formula  case  theory  remark  activation energy Ea (reference: reactants adsorbed separately) [eV]
reaction MoCp(CO)2(NO)* + H* → Mo(CO)2(NO)* + CpH* on Mo(110) precovered with 11.4 H per nm²  1.75 nm² cell  RPBE//rev-vdW-DF2  an adsorbed state may be short-lived; only an estimate, as no saddle converged  4.84
surface step CCCHCHCHCC* + O* → CCCHCCHCC* + OH* on the (10-15) face of ruthenium  -  RPBE//rev-vdW-DF2  -  2.12